Computed values

Q: What does HISS give for O vacancy with 2 added F atoms near the monoclinic HfO2(001)/amorphous SiO2 interface (within monoclinic HfO2, 1.5 Å away from interface no. 1) (remark: one site in one model; one charge is only metastable; the same calculation in HSE06 missed its lab check)?
A: The E(-1/-2) − E_v, m-HfO2 is 6.91 eV.